methyl-terminated amorphous SiO2 with residual OH (2.8 Si-CH3 and 1.4 OH per nm²), a model of SiOCH, H2O adsorbed on a full inhibitor layer of acetic acid (bound by AcOH + OH* → C2H3O2* + H2O; 0.7 per nm²), 1.45 nm² cell, gas at 10 Pa; transition-state theory on optB88-vdW//r2SCAN+rVV10 (remark: r2SCAN+rVV10 missed its lab check on layers' densities and losses; one patch of a glass that a learned potential made; the slab may have a lower form); log10 of the equilibrium fractional coverage by the intact molecule at 250 °C, ignoring reactions -6.4